With HSE06+D3(BJ), we obtain for a sheet of TaMoS3Se (space group Pmc21) (1 layer) a computed band gap of 0.00 eV.
With HSE06+D3, we obtain for CdHgAsBr (space group Pmma) a computed band gap of 1.86 eV.
Calculations on the (10-11) surface plane of BaMg2P2O8 (space group P-3) (12.0 Å thick film) with PBEsol yield a computed band gap of 4.30 eV.
Calculations on a sheet of LiYI4 (space group P2/m) (2 layers) with HSE06+D3 yield a computed band gap of 3.25 eV.
Calculations on the (110) surface plane of Zr5FeZn4 (space group P4/mmm) (9.2 Å thick film) with PBEsol yield a computed band gap of 0.00 eV.
With LDA (VWN), we obtain for Zn8S3O2SeTe2 (space group Pmm2) a computed band gap of 0.00 eV.
With HSE06, we obtain for Zr8Cu (space group I4/mmm) a computed band gap of 0.00 eV.
Calculations on the (11-20) surface plane of Ir (space group R-3m) (10.8 Å thick film) with HISS yield a computed band gap of 0.00 eV. As measured, bulk Ir (fcc, Fm-3m) has a band gap of 0 eV (a metal, no gap).